Computed values

DFT (PBEsol) predicts that AgCs3O in P6_3/mmc, #194 ((10-10) plane strained biaxially by -2%) has a volume of 37.3 Å³ per atom.
DFT (PBEsol) gives Fe2PtCo in Pmmm, #47 a volume of 12.2 Å³ per atom.
DFT (PBEsol) gives ordered WGe0.5Si1.5 in Cmmm, #65 (remark: without LO-TO splitting) a highest zone-center phonon of 438 cm⁻¹.
DFT-LDA predicts that PtTeSe in P3m1 has a density of states within about 0.2 eV of the Fermi level of 0.342 states/eV per atom and a mean Fermi velocity of 5.466 10⁵ m/s.
r²SCAN+D3(BJ)-ATM predicts that Ag3Ca3AsP2 in P3, #143 has a volume of 20.1 Å³ per atom.
GFN1-xTB (tight binding) predicts that Mo3WS5Se3 in Cm, #8 (+2.4% (100) biaxial strain, out-of-plane dimension fixed) has a hole mass (harmonic mean over directions) of 1.304 m_e.
DFT (PBE) predicts that Ti2NbHf2C5 in R3m, #160 has a density of states within about 0.2 eV of the Fermi level of 0.233 states/eV per atom.
r2SCAN meta-GGA predicts that VLuS4 in I4_1/amd, #141 (ε_[110] = -1%, uniaxial) has a volume of 23.1 Å³ per atom.